Simulation summary

Within DFT-PBEsol, Ce1 O3 V1 (Pm-3m, No. 221) is found to have a formation energy per atom of -2.89 eV per atom.

Within SevenNet-0 (machine-learned potential), C3 Nb4 Ta2 (Cm, No. 8) is found to have a formation energy per atom of -0.57 eV per atom.

Al1 Ga1 Hg2 O4 (P-3m1, No. 164) was studied in MACE-MPA-0 (machine-learned potential), where its formation energy per atom equals -1.60 eV per atom.

AuGaSe2 (P3m1) was studied in DFT (LDA), where its formation energy per atom equals -0.16 eV per atom.

As3 Ga2 In1 (Imm2, No. 44) was studied in PBEsol+D3(BJ), where its formation energy per atom equals -0.24 eV per atom.

Within vdW-DF-cx, As1 Ga2 P1 (F-43m, No. 216) (remark: doubtful: it includes the strain energy of another functional's geometry) is found to have a formation energy per atom of -0.34 eV per atom.

Cd4 S3 Se1 (P3m1, No. 156) was studied in revPBE+D3, where its formation energy per atom equals -0.71 eV per atom.

Ti4AlC3 (P63/mmc) was studied in DFT-PBE, where its formation energy per atom equals -0.84 eV per atom.

Within DFT-PBE, Na1 O4 V1 Zn1 (Cmcm, No. 63) is found to have a formation energy per atom of -2.20 eV per atom.

Within DFT-r2SCAN, Ge1 Pt2 Si1 (Pmc2₁, No. 26) is found to have a formation energy per atom of -0.57 eV per atom.

Pt2 S5 Se1 Zr1 (P3m1, No. 156) was studied in PBE+D3(BJ), where its formation energy per atom equals -0.85 eV per atom.

Within DFT-PBE, HfNiGe (F-43m) is found to have a formation energy per atom of -0.74 eV per atom.

Within MACE-MPA-0 (machine-learned potential), Co1 Ir1 Ru1 Ta1 (Pmmm, No. 47) is found to have a formation energy per atom of -0.37 eV per atom.

CuAlCr2S6 (R3) was studied in MACE-MPA-0 (machine-learned potential), where its formation energy per atom equals -0.61 eV per atom.

Within DFT (LDA), Pb2ZrTiO6 (Pmm2) (remark: doubtful: it includes the strain energy of another functional's geometry) is found to have a formation energy per atom of -2.74 eV per atom.

Within DFT-r2SCAN, Cd1 Pb1 Se2 (R-3m, No. 166) (remark: doubtful: it includes the strain energy of another functional's geometry) is found to have a formation energy per atom of -0.66 eV per atom.

Si3Sb4 (Fd-3m) was studied in DFT-PBE, where its formation energy per atom equals 0.37 eV per atom.

Within PET-MAD-S 1.6 (machine-learned potential), Cd1 F1 P1 Pb1 (P-6m2, No. 187) is found to have a formation energy per atom of -0.76 eV per atom.

Within DFT-PBEsol, Hg2ZnTe3 (P3m1) is found to have a formation energy per atom of -0.21 eV per atom.

Co4NiSi10 (Immm) was studied in AM05 (remark: doubtful: it includes the strain energy of another functional's geometry), where its formation energy per atom equals -0.61 eV per atom.

O6 Pb2 Re1 Zn1 (Fm-3m, No. 225) was studied in SevenNet-l3i5 (machine-learned potential), where its formation energy per atom equals -1.30 eV per atom.

N2 Ta1 W1 (Imm2, No. 44) was studied in MACE-MPA-0 (machine-learned potential), where its formation energy per atom equals -0.66 eV per atom.

Within DFT-PBE, Ge1 Ni4 Si1 Y1 (Pnma, No. 62) is found to have a formation energy per atom of -0.55 eV per atom.

Within SevenNet-l3i5 (machine-learned potential), Ca2 La1 Li1 O12 Ti4 (I4/mmm, No. 139) is found to have a formation energy per atom of -3.04 eV per atom.

Pd4GeSi (C2/m) was studied in DFT-PBEsol, where its formation energy per atom equals -0.56 eV per atom.

Ta2O5 (Pmmn) was studied in DFT (LDA) (remark: doubtful: it includes the strain energy of another functional's geometry), where its formation energy per atom equals -3.14 eV per atom. Experimentally, Ta2O5 (phase not stated) has a formation enthalpy of -2100 kJ/mol (298 K).

Within PBE+U, Fe1 O8 Rb1 Se2 (P321, No. 150) is found to have a formation energy per atom of -1.43 eV per atom.

Ba2 Co1 O6 Ta1 (P4/mmm, No. 123) was studied in DFT-PBE, where its formation energy per atom equals -2.48 eV per atom.

Within DFT-PBEsol, Fe1 Ni1 P1 (Pm, No. 6) (remark: doubtful: it includes the strain energy of another functional's geometry) is found to have a formation energy per atom of -0.57 eV per atom.

Within rev-vdW-DF2, As1 I1 Mo1 (P-6m2, No. 187) is found to have a formation energy per atom of 0.09 eV per atom.

Cl3 Hg1 K1 (Pm-3m, No. 221) was studied in SevenNet-l3i5 (machine-learned potential), where its formation energy per atom equals -1.14 eV per atom. When Cl3 Hg1 K1 (phase not stated) is measured, the formation enthalpy is -671.1 kJ/mol, or -1.391 eV/atom.

Cd4 O8 Si1 Sn1 (C2/m, No. 12) was studied in SevenNet-0 (machine-learned potential), where its formation energy per atom equals -1.48 eV per atom.